Computed values

Crystal & Symmetry & Functional & Result \\
\hline
Ag2Br4Cl & C2/m, No. 12 & r2SCAN+rVV10 & wavelength (dip in reflectance) 420 nm; reflectance (dip in reflectance) 11 % \\
RuYB & P-6m2, No. 187 & DFT-r2SCAN & reflectance (450 nm) 57 %; reflectance (550 nm) 51 %; reflectance (633 nm) 56 %; reflectance (650 nm) 56 % \\
SnNi2Zr2 & Cmmm, No. 65 & DFT-r2SCAN & states at the Fermi level 0.54 per eV per atom \\
C14H14N4O3 & P-1 & r2SCAN+rVV10 & hole mass (at 2° from a) 5.2 m_e; hole mass (at 3° from b) 17 m_e \\
La8Ag2Sn & C2/m & DFT-r2SCAN & permittivity at 633 nm (ε1) -10; permittivity at 633 nm (ε2) 19 \\
Au2Pd4La2Ge & I4/mmm, No. 139 & DFT-r2SCAN & states at the Fermi level per eV per atom of its element (La 5d) 0.63; states at the Fermi level per eV per atom of its element (La 4f) 0.071; states at the Fermi level per eV per atom of its element (Pd 4d) 0.14; states at the Fermi level per eV per atom of its element (Au 5d) 0.065; states at the Fermi level per eV per atom of its element (Ge 4s) 0.053; states at the Fermi level per eV per atom of its element (Ge 4p) 0.22 \\
CrMg2CaN4 & Pmn2_1, No. 31 & DFT-r2SCAN & electron density of states mass 7.2 m_e; effective density of conduction states at 300 K 4.8e+20 per cm³; distance to the next conduction band 0.00 eV; hole mass 3.1 m_e; hole density of states mass 5.2 m_e; effective density of valence states at 300 K 3e+20 per cm³ \\
Al2ZnMg2 & C2/c, No. 15 & DFT-r2SCAN & reflectance (450 nm) 80 %; reflectance (550 nm) 78 %; reflectance (633 nm) 78 %; reflectance (650 nm) 77 % \\